{"formula": "ScPt₅Pd₂", "sg": "I4/mmm", "case": "neutral platinum-on-palladium antisite defect, 32-atom cell, μ_i = μ_i(pure element)", "xc": "r²SCAN+SOC", "remark": "doubtful: it includes the strain energy of another functional's geometry", "E_form [eV]": 0.05}
{"formula": "CsCuC2", "sg": "P42/mmc", "case": "neutral Cu vacancy, 32-atom cell, from the pure elements", "xc": "HSE06", "remark": "doubtful: it includes the strain energy of another functional's geometry", "E_form [eV]": 3.95}
{"formula": "LiFePb2O6", "sg": "R3", "case": "neutral Li vacancy, 40-atom cell, from the pure elements", "xc": "PBEsol", "E_form [eV]": 3.60}
{"formula": "Sc₄AuZnGa₂", "sg": "R3̄m", "case": "neutral scandium vacancy (next to 3 Au, 4 Ga and 1 Zn), 32-atom cell, μ_i = μ_i(pure element)", "xc": "HSE06", "remark": "doubtful: it includes the strain energy of another functional's geometry", "E_form [eV]": 1.93}
{"formula": "ZrCr₆Ge₆", "sg": "P6/mmm", "case": "neutral germanium vacancy (site 1 of 3), 39-atom cell, μ_i = μ_i(pure element)", "xc": "HSE06", "remark": "doubtful: it includes the strain energy of another functional's geometry", "E_form [eV]": 2.80}
{"formula": "Zr6RhSb2", "sg": "P31m", "case": "neutral Sb vacancy, 27-atom cell, from the pure elements", "xc": "r²SCAN+SOC", "remark": "doubtful: it includes the strain energy of another functional's geometry", "E_form [eV]": 4.55}
{"formula": "ordered Ta₀.₂₅Nb₀.₇₅Co₂", "sg": "P3m1", "case": "neutral cobalt vacancy (site 2 of 4), 36-atom cell, μ_i = μ_i(pure element)", "xc": "PBEsol", "E_form [eV]": 2.22}
{"formula": "Pt₄PdAu", "sg": "P4/mmm", "case": "neutral platinum-on-gold antisite defect, 24-atom cell, μ_i = μ_i(pure element)", "xc": "rSCAN", "remark": "doubtful: it includes the strain energy of another functional's geometry", "E_form [eV]": -0.02}
{"formula": "TaW3S5Se3", "sg": "P1", "case": "neutral S vacancy (site 2 of 5), 24-atom cell, from the pure elements", "xc": "r²SCAN+D3(BJ)", "E_form [eV]": 3.33}
{"formula": "TiSn₃S₆Te₂", "sg": "P3m1", "case": "neutral sulfur vacancy (site 5 of 6), 36-atom cell, μ_i = μ_i(pure element)", "xc": "HSE06+D3(BJ)", "remark": "doubtful: it includes the strain energy of another functional's geometry", "E_form [eV]": 1.98}
{"formula": "TiCrIr₆", "sg": "P6̄m2", "case": "neutral chromium-on-iridium antisite defect (site 1 of 2), 24-atom cell, μ_i = μ_i(pure element)", "xc": "optPBE-vdW", "remark": "doubtful: it includes the strain energy of another functional's geometry", "E_form [eV]": 0.45}
{"formula": "Bi₅SbTe₉", "sg": "P3m1", "case": "neutral antimony self-interstitial, 45-atom cell, μ_i = μ_i(pure element)", "xc": "r²SCAN+D3(BJ)-ATM+SOC", "E_form [eV]": 1.53}